Compound  Space group  Theory  Result  experiment
Al2As4BeSi  I-4  r2SCAN  density 3.89 g/cm³; energy above competing phases 16 meV/atom; cohesive energy 3.83 eV/atom  -
half-Heusler AuScSn  F-43m  PBEsol  density 9.05 g/cm³; energy above competing phases -117 meV/atom  -
AlBeN4PZn  Pc  r2SCAN  density 4.17 g/cm³; energy above competing phases -19 meV/atom; cohesive energy 5.00 eV/atom  -
CsPt5SnTe2  Cmmm  PBEsol  density 11.90 g/cm³; energy above competing phases 57 meV/atom; states at Fermi level 0.30 per eV per atom  -
zinc aluminate spinel  Fd-3m  r2SCAN+rVV10  density 4.65 g/cm³; energy above competing phases -65 meV/atom; cohesive energy 5.89 eV/atom  density 4.62 g/cm³ (gahnite, 298 K)
AlGaTe4Tl2  I-42m  r2SCAN+rVV10  density 6.82 g/cm³; energy above competing phases 1 meV/atom; cohesive energy 3.16 eV/atom  -
Na15SrO(CN2)7(OH)  Cm  r2SCAN+rVV10  density 2.44 g/cm³; energy above competing phases 32 meV/atom; cohesive energy 4.46 eV/atom  -
BaCaF10Y2  I4/mmm  r2SCAN+rVV10  density 4.74 g/cm³; energy above competing phases 13 meV/atom; cohesive energy 6.00 eV/atom  -
LiTa5O13  Pmc21  r2SCAN  density 8.37 g/cm³; energy above competing phases 18 meV/atom; cohesive energy 7.16 eV/atom  -
Pd3AsP3Se2  Pbcn  r2SCAN  density 6.32 g/cm³; energy above competing phases 84 meV/atom; cohesive energy 3.73 eV/atom; states at Fermi level 0.28 per eV per atom  -
Hf3PdSb7  Pnma  r2SCAN  density 9.73 g/cm³; energy above competing phases 5 meV/atom; cohesive energy 4.20 eV/atom; states at Fermi level 0.29 per eV per atom  -
cubic dicalcium stannide  Fm-3m  r2SCAN+rVV10  density 3.11 g/cm³; energy above competing phases 25 meV/atom; cohesive energy 3.38 eV/atom  Ca2Sn (Pnma): density 3.47 g/cm³ (single crystal, 273 K)
Pb6Y2HfSn2Te13  P-1  r2SCAN+rVV10  density 7.02 g/cm³; energy above competing phases 39 meV/atom; cohesive energy 3.79 eV/atom  -
Mg5O6Zn  C2/m  r2SCAN  density 4.20 g/cm³; energy above competing phases 14 meV/atom; cohesive energy 5.00 eV/atom  -
AgF4Zn  P42/m  r2SCAN  density 5.13 g/cm³; energy above competing phases 49 meV/atom; cohesive energy 3.22 eV/atom  -
Co2O6TeTi  P-3  r2SCAN+U+rVV10  density 5.19 g/cm³; energy above competing phases 35 meV/atom  -
N5Si4  R-3  r2SCAN  density 2.92 g/cm³; energy above competing phases 105 meV/atom; cohesive energy 5.88 eV/atom  -
AgAu3O8Sc4  P2/m  r2SCAN  density 7.58 g/cm³; energy above competing phases 9 meV/atom; cohesive energy 5.69 eV/atom  -
PbBiHf4N3  P3m1  r2SCAN  density 12.67 g/cm³; energy above competing phases 68 meV/atom; cohesive energy 6.26 eV/atom; states at Fermi level 0.30 per eV per atom  -
NiPb  P4/nmm  r2SCAN  density 10.62 g/cm³; energy above competing phases 47 meV/atom; cohesive energy 3.69 eV/atom; states at Fermi level 0.80 per eV per atom  -
B8Hf5Sn2  P-6m2  PBEsol  density 10.97 g/cm³; energy above competing phases 29 meV/atom; states at Fermi level 0.13 per eV per atom  -
Mn2FeGaAl2  P4/mmm  r2SCAN  density 5.88 g/cm³; energy above competing phases 19 meV/atom; cohesive energy 3.78 eV/atom; states at Fermi level 0.56 per eV per atom  -
Br3LuTb  C2/m  r2SCAN+rVV10  density 6.69 g/cm³; energy above competing phases 34 meV/atom  -
Hg2MgTe3  Cc  r2SCAN+rVV10  density 6.52 g/cm³; energy above competing phases 13 meV/atom; cohesive energy 2.22 eV/atom  -
low-temperature Ge3Ru2  -  r2SCAN  density 9.19 g/cm³; energy above competing phases -85 meV/atom; cohesive energy 5.17 eV/atom  density 9.23 g/cm³ (orthorhombic)
Hg2In4S11SeSn2  C2/m  r2SCAN+rVV10  density 5.29 g/cm³; energy above competing phases 30 meV/atom; cohesive energy 3.35 eV/atom  -
ScAg2Al5  Pmma  r2SCAN  density 4.89 g/cm³; energy above competing phases 28 meV/atom; cohesive energy 3.70 eV/atom; states at Fermi level 0.26 per eV per atom  -
Al4As2CsRh6  P4/mmm  r2SCAN  density 7.36 g/cm³; energy above competing phases 82 meV/atom; cohesive energy 5.03 eV/atom; states at Fermi level 0.35 per eV per atom  -
CoNi3  R-3m  r2SCAN  density 9.22 g/cm³; energy above competing phases 29 meV/atom; cohesive energy 4.66 eV/atom; states at Fermi level 1.11 per eV per atom  -
CaGe38Se32TcTe8  P1  r2SCAN  density 5.16 g/cm³; energy above competing phases 96 meV/atom; cohesive energy 3.36 eV/atom  -
Al2S4Sn  I4  r2SCAN  density 3.03 g/cm³; energy above competing phases 44 meV/atom; cohesive energy 4.18 eV/atom  -
Nb10O23  C2/m  r2SCAN  density 4.69 g/cm³; energy above competing phases 17 meV/atom; cohesive energy 6.77 eV/atom; states at Fermi level 0.19 per eV per atom  -